Calculated properties

compound  symmetry  system  method  remark  surface energy γ [J/m2]
Ca1 Ga1 Ir1 Sn1 (0 1 0) surface  No. 36  10.5 Å film  SCAN+rVV10  doubtful: it includes the strain energy of another functional's geometry  0.99
Ir2 La1 Sc1 Ti1 (1 0 0) surface  No. 119  6.4 Å film  HSE06  doubtful: it includes the strain energy of another functional's geometry  1.47
Cd1 Se5 Sn4 (1 0 0) surface  No. 87  4.7 Å film  HSE06  doubtful: it includes the strain energy of another functional's geometry  0.27
Sn2 Te5 (1 0 0) surface  No. 12  5.8 Å film  TM  doubtful: it includes the strain energy of another functional's geometry  0.14